Computed values

crystal, space group, case, theory, remark, result
PtTe2, -, "sheet, +2% biaxial strain in its plane", HSE06@PBE, -, ionisation energy 5.14 eV
TaWC2, P4/mmm, -, PET-OMAD-S (machine-learned potential), -, mean atomic volume 10.6 Å³/atom
Ti3GeO8, Cm, +3% biaxial strain in the (100) plane, GFN1-xTB (tight binding), doubtful: it relaxed to a cell whose proportions differ from the given one's by over 8%, conduction-band effective mass 1.92 m_0
TiSi₇C₈, #156, -, GFN1-xTB (tight binding), -, mean atomic volume 11.3 Å³/atom